Computed values

orthorhombic NiHfSnS3 [#63] by r²SCAN+rVV10 => heat of formation -1.03 eV per atom
monoclinic Nb4Mo2Al3C3 [#15] by r2SCAN => heat of formation -0.47 eV per atom
tetragonal Ca2Pd3ZnGa4 [#115] by r2SCAN => heat of formation -0.66 eV per atom
orthorhombic BSCl [#62] by r²SCAN+rVV10 => heat of formation -0.75 eV per atom
cubic Sr2FeZrO6 [#225] by r²SCAN+U => heat of formation -2.90 eV per atom
tetragonal ZnIn4 [#139] by r2SCAN => heat of formation 0.06 eV per atom
monoclinic YAc2MoO6 [#14] by r²SCAN+U => heat of formation -3.38 eV per atom
monoclinic La2RhZnIn [#11] by r2SCAN => heat of formation -0.64 eV per atom
orthorhombic Mg2CuGa3 [#25] by r2SCAN => heat of formation -0.13 eV per atom
GdZnInTe3 [Cmcm] by r²SCAN+rVV10 => heat of formation -0.90 eV per atom
monoclinic Ti2W2C3 [#12] by r2SCAN => heat of formation -0.58 eV per atom
orthorhombic La2MgCo2 [#65] by r2SCAN => heat of formation -0.03 eV per atom
orthorhombic VCrB2 [#38] by r2SCAN => heat of formation -0.67 eV per atom
La2PtSn3 [Cm] by r2SCAN => heat of formation -0.89 eV per atom
triclinic C8H10BLiO10 [#2] by r²SCAN+rVV10 => heat of formation -0.89 eV per atom
monoclinic Cs2ZrCl8 [#12] by r²SCAN+rVV10 => heat of formation -1.95 eV per atom